Computed values

With HISS, we obtain for Cu replacing Hf (Cu_Hf) in baddeleyite-type hafnium dioxide (net spin 2 μB at charge -1 and 1 μB at charge -2, in a metastable form at charge -2) (remark: the spin is unsure; this method missed its lab check) a charge-state transition level (-/2-) referenced to the VBM of 1.94 eV and a charge-state transition level (-/2-) under the CBM of 4.64 eV. Calculations on substitutional defect Rh_Mo in an unsupported 2H-MoS₂ sheet one monolayer thick with rev-vdW-DF2 (remark: such values missed their lab check) yield an acceptor ionization energy (0/-) of 1.30 eV, a charge-state transition level (0/-) under the CBM of 0.43 eV and a (0/-1) transition level referenced to vacuum of -4.86 eV. With HSE06, we obtain for Li replacing Zr (Li_Zr) in ferroelectric orthorhombic zirconium oxide (remark: a charge may not be stable; the host's gap may be too narrow) a charge-state transition level (+/0) referenced to the VBM of 1.06 eV, a donor ionization energy (+/0) of 4.47 eV, an acceptor ionization energy (0/-) of 1.20 eV and a charge-state transition level (0/-) under the CBM of 4.32 eV. With DD-r²SCAN, we obtain for the Si self-interstitial (Siᵢ) in 4H-carborundum (in its lowest form at each charge) (remark: not checked against measurements) a charge-state transition level (2+/0) referenced to the VBM of 2.49 eV, a rate of change with pressure of ET − EV for the (+2/0) level of 12 meV/GPa and a pressure coefficient of the (+2/0) transition level relative to the conduction band, as depth below the CBM of -9 meV/GPa. Calculations on free-standing 2H-MoSe₂ monolayer with Mo replacing one Se atom and a neighbouring Se atom missing from the same plane with HSE06 (remark: such values missed their lab check) yield a charge-state transition level (+/0) referenced to the VBM of 0.36 eV, a donor ionization energy (+/0) of 1.61 eV, a (+1/0) transition level referenced to vacuum of -5.36 eV, an acceptor ionization energy (0/-) of 1.39 eV, a charge-state transition level (0/-) under the CBM of 0.58 eV and a (0/-1) transition level referenced to vacuum of -4.33 eV. With DD-r²SCAN, we obtain for substitutional Ag (Ag_Si) in diamond cubic elemental silicon (Fd3̄m) (in its lowest form at each charge) (remark: the spin is unsure) a charge-state transition level (+/0) referenced to the VBM of 0.27 eV, a rate of change with pressure of ET − EV for the (+1/0) level of 0 meV/GPa and a pressure coefficient of the (+1/0) transition level relative to the conduction band, as depth below the CBM of -17 meV/GPa. Measurements on Si (Fd-3m) find a defect level above the valence band of 0.33 eV (for Ag, donor, atomic configuration uncertain, Hall effect or DLTS). Calculations on Si at an interstitial site (Siᵢ) in gallium(III) antimonide-I with G0W0@r²SCAN + r²SCAN+rVV10 relaxation energies (remark: an unsure finite-size correction; a lower state may be missing; spin-orbit coupling matters here, and is left out; a charge may not be stable; not converged with the cell's size; not checked against measurements) yield a charge-state transition level (2+/+) referenced to the VBM of 0.64 eV, a charge-state transition level (+/0) referenced to the VBM of 0.66 eV and an acceptor ionization energy (0/-) of 0.98 eV. With HSE06, we obtain for vanadium replacing Si in alpha-trisilicon tetranitride (on the 6c site with 4 N neighbours at a mean 1.74 Å) (remark: less sure for a partly filled d or f shell; the host's gap may be too narrow; this method missed its lab check) a charge-state transition level (+/0) referenced to the VBM of 1.34 eV, a donor ionization energy (+/0) of 4.79 eV, an acceptor ionization energy (0/-) of 2.73 eV and a charge-state transition level (0/-) under the CBM of 3.40 eV. With r²SCAN, we obtain for Ca replacing Al (Ca_Al) in alpha-aluminium oxide (net spin 2 μB at charge +1 and 1 μB at charge 0) (remark: this method missed its lab check) a charge-state transition level (+/0) referenced to the VBM of 0.08 eV and a donor ionization energy (+/0) of 7.07 eV.